DFT results

At the PBEsol ΔSCF on r2SCAN geometries level, a C substitutional on Al neighboring a Cl substitutional on O in sapphire (Al₂O₃) (charge 0, atom: Cl with 1 C at 2.01 Å and 3 Al at 2.18 to 2.37 Å, part of the defect) (remark: such values missed their lab check, which had only other elements) shows a core-level Cl 2p binding-energy shift (relative to Cl on O's site at charge +1) of -0.94 eV.